Simulation summary

Task: estimate the r²SCAN result for the (110) surface plane of Cu2NiMo in P4mm (9.1 Å film).
Answer: surface formation energy 2.34 J m-2

Q: What does rev-vdW-DF2 give for the (10-10) surface plane of Pd2ZrLaSb2 in P-3m1 (7.9 Å film) (remark: doubtful: it includes the strain energy of another functional's geometry)?
A: The surface formation energy is 1.25 J m-2.

Task: estimate the HSEsol+SOC result for the (10-10) surface plane of CuGe in P6_3/mmc (13.1 Å film) (remark: doubtful: it includes the strain energy of another functional's geometry).
Answer: surface formation energy 1.04 J m-2

Q: What does PET-OMat-S (machine-learned potential) give for the (101) surface of Co5InAl4 in P4/mmm (11.1 Å film)?
A: The surface formation energy is 2.23 J m-2.

Q: What does HSE06 give for the (100) surface plane of Pb2OF2 in P4_2/nmc (8.2 Å film)?
A: The surface formation energy is 0.25 J m-2.

Task: estimate the HSE06 result for the (100) surface plane of SnPb4Se2Te3 in I4mm (4.4 Å film).
Answer: surface formation energy 0.15 J m-2

Q: What does mBEEF give for the (110) surface plane of Al5Co4Ta in P4/mmm (8.0 Å film) (remark: doubtful: it includes the strain energy of another functional's geometry)?
A: The surface formation energy is 2.44 J m-2.

Task: estimate the vdW-DF2 result for the (100) surface plane of GaZn2PN4 in I-4 (4.5 Å film) (remark: doubtful: it includes the strain energy of another functional's geometry).
Answer: surface formation energy 2.19 J m-2

Task: estimate the mBEEF result for the (100) surface plane of AlGaNAs in Pmn2_1 (5.2 Å film) (remark: doubtful: it includes the strain energy of another functional's geometry).
Answer: surface formation energy 0.80 J m-2

Task: estimate the r²SCAN+SOC result for the (010) surface plane of WSb2S in C2/m (6.4 Å film) (remark: doubtful: it includes the strain energy of another functional's geometry).
Answer: surface formation energy 0.88 J m-2

Q: What does HSEsol give for the (001) surface plane of FeB-type ZrGe (13.4 Å film) (remark: doubtful: it includes the strain energy of another functional's geometry)?
A: The surface formation energy is 1.65 J m-2.

In experiments on Au (Fm-3m), the mean surface energy is 1.41 J/m² (near melting point).
Q: What does r²SCAN give for the (311) surface of Au in Im-3m (3.4 Å film)?
A: The surface formation energy is 1.10 J m-2.

Q: What does SG4 give for the (100) surface of Y6BS5 in C2/m (9.4 Å film) (remark: doubtful: it includes the strain energy of another functional's geometry)?
A: The surface formation energy is 1.40 J m-2.

Task: estimate the PET-OMat-S (machine-learned potential) result for the (10-10) surface plane of Ni3Nb in P6_3/mmc (8.8 Å film).
Answer: surface formation energy 2.23 J m-2

Q: What does HISS give for the (11-20) surface plane of CuScSe2 in P3m1 (3.9 Å film) (remark: doubtful: it includes the strain energy of another functional's geometry)?
A: The surface formation energy is 0.41 J m-2.

Q: What does BEEF-vdW give for the (10-11) surface plane of Zn4Cu2Mg in R-3m (10.8 Å film) (remark: doubtful: it includes the strain energy of another functional's geometry)?
A: The surface formation energy is 0.78 J m-2.